First-principles data

r2SCAN run on Ca2AlRuO6 (C2/m) finished: Curie Weiss temperature = -272 K